Simulation summary

β-Si3N4 ((0001) in-plane biaxial strain of +2.4%) was studied in MACE-MPA-0+D3(BJ) (machine-learned potential), where its lowest optical-branch frequency at the BZ center (negative for an imaginary mode) equals 190.5 1/cm.